First-principles data

Compound & Case & Functional & r_min(C–Rh) measured from the solute [angstrom] & net Bader charge of the C solute [e] & V_Vor(C solute) [Å³] \\
\hline
C solute at the Σ5(210)[001] STGB in fcc Rh & most favorable segregation site, 1 solute per 0.81 nm² & r2SCAN & 2.00 & -0.59 & 9.3 \\